First-principles data

[PBEsol] TiTaRu6 in P4/mmm, neutral Ru vacancy (next to 8 Ru, 2 Ta and 2 Ti), 32-atom cell, from the pure elements: formation energy = 2.19 eV
[r2SCAN] VFe2Pd4Pt2 in C2/m (remark: doubtful): mean distance from Pd to its 12 nearest neighbours = 2.751 Å, mean distance from Pt to its 12 nearest neighbours = 2.754 Å
[r2SCAN+D3(BJ)] ordered HfSe0.5Te1.5 in P-3m1: elastic constant C44 = 11.34 GPa, Poisson's ratio (Hill average) = 0.206
[optB88-vdW] NbWS2Se2 in C2/m: density of states within about 0.4 eV of the Fermi level = 0.521 states/eV per atom
[MACE-MPA-0+D3(BJ) (machine-learned potential)] Rb2ReCl6 in Fm-3m (remark: not the ground state): volume = 27.9 Å³/atom
[SCAN+rVV10] IrPtSn4(101) in P4/mmm, 14.8 Å thick layer (remark: doubtful: it includes the strain energy of another functional's geometry): surface energy = 0.92 J/m2
[rVV10] MnCo2Se6 in C2/m: volume = 19.5 Å³/atom
[r2SCAN] Ta3NbMoS10 in R3m, neutral S vacancy (V_S) (site 6 of 10), 45-site supercell, all Δμ = 0 relative to the elemental phases (remark: doubtful: it includes the strain energy of another functional's geometry): formation energy = 2.67 eV
[r2SCAN] CaCo2SiP(100) in I4mm, 3.8 Å thick layer: surface energy = 1.76 J/m2
[HSE06] ZrAg4, (110) film, about 14 Å thick ({210} on the underlying cubic axes), with Zn for the outermost Ag: density of states within about 0.2 eV of the Fermi level = 0.223 states/eV per atom
[HSE06] Y5ZrN6(010) in C2/m, 15.3 Å thick layer: calculated band gap = 0.00 eV
[r2SCAN] rhombohedral GeTe, substitutional Zn impurity at the Ge site (Zn_Ge), 1 in every 16 substituted: lattice constant a = 4.186 Å, lattice constant c = 11.19 Å, mean distance from the doped site to its 6 nearest neighbours = 3.222 Å, change in volume per atom = 0.808 %